First-principles data

Crystal & Case & Method & Remark & Result \\
\hline
adsorbed oxygen atom on a rhodium (211) surface already carrying 1.7 cyclopentadienyl ligands per square nanometer & 1.78 nm² cell & RPBE//rev-vdW-DF2 & the same calculation in rev-vdW-DF2 missed its lab check on clean surfaces; the search may have missed a lower arrangement of the layer & energy of formation from H$_{2}$O(g) and H$_{2}$(g) 0.29 eV \\
a-In-Ga-Zn-O (In:Ga:Zn = 5:1:6) containing an O_i defect & at a site where it rests at charge 0 as a peroxide ion, with O bonded to Zn at 2.15 Å, In at 2.26 Å, Zn at 2.45 Å, and O bonded to Zn at 2.01 Å, In at 2.23 Å, Ga at 2.32 Å, Fermi level at the conduction band minimum, against ½O2 & DD-PBE0 & a learned potential made the glass; not checked against measurements, and a related check on crystals missed; one site in one model & ΔE$_{f}$ (charge 0) 0.76 eV; ΔE$_{f}$ (charge -2) -0.73 eV \\